Simulation summary

crystal & symmetry & case & theory & remark & result \\
\hline
tetragonal Ga$_{2}$Ta$_{3}$ & P4/mbm & - & PBEsol & - & electronic density of states near the Fermi level (within about 0.2 eV) 0.309 states/eV per atom \\
rhombohedral ordered ZnSe$_{0.875}$Te$_{0.125}$ & R3m & under uniaxial strain of +0.75% in the [0001] direction & PBEsol & - & theoretical bandgap energy 0.32 eV \\
orthorhombic HfTaTi$_{6}$Si$_{8}$ & Pmm2 & - & r²SCAN & - & ΔE$_{f}$ -0.47 eV atom⁻¹ \\
cubic ScGd & Pm$\bar{3}$m & - & r²SCAN & not the ground state & electronic density of states near the Fermi level (within about 0.2 eV) 1.433 states/eV per atom; mean carrier speed at the Fermi energy 3.024 10⁵ m/s; spin polarization near the Fermi level 20.82 %; maximum atom-resolved spin moment 6.930 Bohr magnetons \\